Calculated properties

r²SCAN predicts that V₂AlFe₅ (C222) (remark: doubtful: the cell and its end members may not have kept one structure) has a mixing energy relative to VAl₃ and VFe₃ in the I4/mmm structure of 7.021 meV atom⁻¹.
MACE-MPA-0 (machine-learned potential) predicts that VAl₂Fe (Fmmm) (remark: doubtful: the cell and its end members may not have kept one structure) has a mixing energy relative to VAl₃ and VFe₃ in the I4/mmm structure of 1.764 meV atom⁻¹.